[r2SCAN+rVV10] NaGaTe2 [#140]: dNN(Ga–Te) = 2.64 angstrom, shortest Na–Na distance = 3.40 angstrom
[r2SCAN] MgHgSi2As4 [#82] (remark: signs depend on the cell's orientation): electronic contribution to the electro-optic coefficient r63 = -3.77 pm/V, electronic contribution to the electro-optic coefficient r41 = -3.92 pm/V, electronic contribution to the electro-optic coefficient r51 = 0.44 pm/V, electronic contribution to the electro-optic coefficient r13 = 0.42 pm/V
[r2SCAN] B1 CdS: slope of the VB edge energy vs. temperature at T = 300 K in a fixed cell = 0.14 meV/K, zero-point renormalization of the valence band maximum at fixed lattice parameters = 56 meV, VB edge energy shift ΔEv at 300 K excluding lattice expansion = 79 meV
[r2SCAN+U] spinel ZnCo2O4: total (electronic + ionic) dielectric constant = 8.9